Calculated properties

compound, space group, case, theory, ionization energy [eV]
CdAs, Pbca, "(0 0 1)-oriented surface, 12.2 Å film", HSE06@PBE, 4.86
CuInTe2, P3m1, "(11-20)-oriented surface, 8.8 Å film", DFT (PBE), 4.54
ordered Si0.5Sn0.5, P3m1, "(11-20)-oriented surface, 4.2 Å film, hydrogen-capped", HSE06@PBE, 5.33
ordered In0.5Al0.5P0.5As0.5, R3m, "(11-20)-oriented surface, 6.1 Å film", HSE06@PBE, 5.70